1. P2* → 2 P* on Al/Ir-terminated IrAl(110): r2SCAN+rVV10//rev-vdW-DF2 (remark: not checked against measurements; an adsorbate's atoms are at most weakly bonded to each other) energy of reaction with all species adsorbed separately -0.14 eV
2. monoclinic HfO2 [P21/c, monoclinic], N_O-Si_Hf, charge +3, on the O site with 3 Hf at 2.04 to 2.14 Å, atom: Si with 4 O at 1.71 to 1.80 Å and 1 N at 1.82 Å, part of the defect: HSE06 ΔSCF on r2SCAN geometries (remark: such values missed their lab check; the frozen core may make Si's shifts 10 to 20% too large) Si 2p core-level shift with respect to Si_Hf in the 0 charge state 0.68 eV
3. non-crystalline InGaZnO4, O atom (bonded to 2 In, 1 Ga and 1 Zn; 3.29 Å from the defect) at an O vacancy (charge +2; the missing O was bonded to 1 Ga and 3 Zn; nearest metals Zn at 2.1 Å, Zn at 2.6 Å, Zn at 2.7 Å, Ga at 2.9 Å and In at 3.5 Å): DFT (r2SCAN) (remark: such values missed their lab check; a learned potential made the glass) ¹⁷O QCC (C_Q) 2.49 MHz, EFG asymmetry parameter η 0.72
4. SO2Cl2 adsorbate on the (101) surface of α-cristobalite SiO2 with a single silanol coverage of 4.9 per nm², associative (non-dissociative) adsorption at 0.61 nm⁻²: RPBE-D3//r2SCAN+rVV10 (remark: the same calculation in r2SCAN+rVV10 missed its lab check) adsorption energy (negative if bound) -0.37 eV